Computed values

| Formula | Space group | System | Method | Calculated band-gap energy [eV] |
|---|---|---|---|---|
| double perovskite Ba2YSbO6 | Fm-3m | applied [110]–[001] shear of +2.25% | r2SCAN0 | 6.97 |
| Sb2AsS2 | C2/m | +2.25% (001) biaxial strain | HSE06+D3 | 0.54 |
| cesium potassium vanadium bromide Cs2KVBr6 | Fm-3m | - | DFT (r2SCAN) | 0.00 |
| intermetallic ZrMnZn3Hg | R3m | - | HSE12s | 0.00 |
| LuTaSe4 | P2/c | at 2 GPa | hybrid DFT (HSE06) | 1.11 |
| GaAl2B2Sb5 | R3m | R3m configuration, 40% heteroatomic pairs | DFT (PBEsol) | 0.00 |
| C4H10N4Se2 | P21/c | - | OFR2 | 2.56 |
| Y2AsBi | P4/mmm | - | hybrid DFT (HSE06) | 0.00 |